Q: What does r2SCAN give for thallium zinc indium fluoride (TlZnInF6) (space group No. 74)?
A: The E above hull is 24 meV per atom, the cohesive energy E_c is 3.79 eV atom⁻¹, the crystal density is 5.31 g/cm³ and the spin-orbit-corrected formation energy per atom is -2.519 eV atom⁻¹.

Q: What does r²SCAN+rVV10 give for cesium bismuth cadmium chloride (CsBiCdCl6) (space group No. 149)?
A: The E above hull is 36 meV per atom, the cohesive energy E_c is 2.95 eV atom⁻¹, the crystal density is 3.50 g/cm³ and the spin-orbit-corrected formation energy per atom is -1.507 eV atom⁻¹.